crystal	case	method	remark	segregation energy from substitutional solution in bulk molybdenum (negative when the solute is bound) [eV]
P located at the Σ5 (001) twist grain boundary of bcc Mo	ground-state interstitial site, Γ = 1/0.99 atoms/nm²	DFT (r2SCAN)	this method missed its lab check	-1.63